DFT results

At the HSE06 level, B1 HfC (+3% biaxial strain parallel to (111), zero out-of-plane strain) (remark: without LO-TO splitting) shows a highest zone-center phonon frequency of 371 cm⁻¹.
According to PBEsol, Li2RaPbSe4 (space group I-42m) has a formation energy of -1.02 eV per atom.